Crystal  Space group  Case  Method  Calculated electronic band gap [eV]  observed
InAl2P3  P3m1  at 2 GPa  HSE06  1.90  -
La4Pt2Zn3Ag3  Fmm2  -  r2SCAN+D3(BJ)-ATM  0.00  -
α-quartz GeO2  P3121  -1.5% biaxial strain in the (0001) plane  HSE06  5.52  unstrained GeO2 (hexagonal, quartz type, P3121): band gap = 6.6 eV
CsNaPH  P3m1  at 2 GPa  HSE06  2.17  -
Hf3CO2  Immm  +2% biaxial strain in the (001) plane  HISS+SOC  0.00  -
MgAgCl3  P-31m  +2.4% biaxial strain in the (11-20) plane, other dimensions held  optB88-vdW  3.04  -
VNO  I4_1md  on the lattice of NbNO  optB88-vdW  0.48  -
GaAlTe2Se  Cmc21  -  HSE06+D3(BJ)  1.23  -
RbKS  P4/nmm  -  rSCAN  2.52  -
CsMgAgS2  Cmme  -  AM05  2.50  -
CsRb3Te2  P-4m2  -  HSE06  2.53  -
Hf3PbO8  I-42m  -  HSE06  3.55  -
Bi2O2Se  I4/mmm  at 5 GPa  r2SCAN  0.97  -
hafnium zirconate  I-4m2  -0.75% biaxial strain in the (001) plane  DD-r2SCANH  6.80  -
aurous iodide  F-43m  -  rSCAN  0.00  -
Rb2PbCd2Te4  C2/m  -  HLE17  1.65  -